DFT results

With EV93, we obtain for a two-dimensional (2D) nanosheet of monoclinic In2Ga2S3Se in Cm (number of layers: 1) (remark: doubtful) an electron affinity of 3.64 eV.